Computed values

orthorhombic PtCs3O2 (Pnnm, No. 58) by r²SCAN+rVV10 shifted to the HSE06 gap -> calculated absorption edge offset above Eg 0.11 eV, direct-transition absorption onset at α = 10 × 10⁴ cm⁻¹ 1.71 eV, absorption coefficient at 589 nm from direct transitions 0.13 per μm, theoretical maximum power conversion efficiency of a 0.5 μm thick solar cell from direct absorption 14.5 %
monoclinic Mg3CaGeN4 (Cm, No. 8) by r²SCAN shifted to the HSE06 gap -> calculated absorption edge offset above Eg 0.45 eV, direct-transition absorption onset at α = 10 × 10⁴ cm⁻¹ 3.69 eV, absorption coefficient at 589 nm from direct transitions 0.00 per μm, theoretical maximum power conversion efficiency of a 0.5 μm thick solar cell from direct absorption 8.8 %
monoclinic AmRb2Br6 (C2/m, No. 12) by r²SCAN+rVV10 shifted to the HSE06 gap -> calculated absorption edge offset above Eg 0.11 eV, direct-transition absorption onset at α = 10 × 10⁴ cm⁻¹ 1.26 eV, absorption coefficient at 589 nm from direct transitions 9.5 per μm, theoretical maximum power conversion efficiency of a 0.5 μm thick solar cell from direct absorption 29.1 %
triclinic PbK2O2 (P-1, No. 2) by r²SCAN shifted to the HSE06 gap -> calculated absorption edge offset above Eg 0.39 eV, direct-transition absorption onset at α = 10 × 10⁴ cm⁻¹ 3.41 eV, absorption coefficient at 589 nm from direct transitions 0.00 per μm, theoretical maximum power conversion efficiency of a 0.5 μm thick solar cell from direct absorption 3.4 %
orthorhombic BiLaSe3 (Pnma, No. 62) by r²SCAN+rVV10 shifted to the HSE06 gap -> calculated absorption edge offset above Eg 0.30 eV, direct-transition absorption onset at α = 10 × 10⁴ cm⁻¹ 2.34 eV, absorption coefficient at 589 nm from direct transitions 1.3 per μm, theoretical maximum power conversion efficiency of a 0.5 μm thick solar cell from direct absorption 20.9 %
hexagonal TiCo3O8 (P63mc, No. 186) by r²SCAN+U shifted to the HSE06 gap -> calculated absorption edge offset above Eg 0.00 eV, direct-transition absorption onset at α = 10 × 10⁴ cm⁻¹ 2.94 eV, absorption coefficient at 589 nm from direct transitions 0.00 per μm, theoretical maximum power conversion efficiency of a 0.5 μm thick solar cell from direct absorption 11.1 %
orthorhombic Pu2HgLiO8 (Cmmm, No. 65) by r²SCAN shifted to the HSE06 gap -> calculated absorption edge offset above Eg 0.03 eV, direct-transition absorption onset at α = 10 × 10⁴ cm⁻¹ 0.74 eV, absorption coefficient at 589 nm from direct transitions 11 per μm, theoretical maximum power conversion efficiency of a 0.5 μm thick solar cell from direct absorption 22.2 %
AgAlSnSe4 (I-4) by r²SCAN+rVV10 shifted to the HSE06 gap -> calculated absorption edge offset above Eg 0.03 eV, direct-transition absorption onset at α = 10 × 10⁴ cm⁻¹ 2.71 eV, absorption coefficient at 589 nm from direct transitions 0.75 per μm, theoretical maximum power conversion efficiency of a 0.5 μm thick solar cell from direct absorption 19.5 %